Simulation summary

## hexagonal InGaO3 (P63/mmc), (10-10) surface, 11.5 Å film
PBE+D3(BJ) results
CBM depth below vacuum: 4.8 eV

## WMo$_{3}$S$_{6}$Te$_{2}$ (#6)
SevenNet-l3i5+D3(BJ) (machine-learned potential) results
ΔH$_{f}$: -0.8 eV per atom

## (001)-oriented rock salt silver(I) chloride surface, 16.9-Å-thick slab
PBE+D3 results
CBM depth below vacuum: 4.5 eV
observed: AgCl (Fm-3m): electron affinity = 3 eV

## strontium zirconium tin oxide (Sr$_{2}$ZrSnO$_{6}$) (#87), neutral vacancy on the Zr sublattice (VZr), supercell size: 40 atoms, reference: pure elements
PET-OMat-S (machine-learned potential) results
formation enthalpy: 16.1 eV